Computed values

MoCl* on Mo(110) by optB88-vdW//rev-vdW-DF2 (remark: the same calculation in rev-vdW-DF2 missed its lab check) → E_f [reference phases: Mo(s), HCl(g), H2(g)] -0.87 eV